Simulation summary

Formula, Symmetry, Method, ΔH_mix relative to Si3N4 (P63/m) and Ge3N4 (P63/m) [meV/atom]
Si2GeN4, P21/m, DFT-r2SCAN, 7.983
Si5GeN8, "Pm, #6", PET-OMat-S (machine-learned potential), 10.51
Si3Ge3N8, Pm, DFT-r2SCAN, 14.17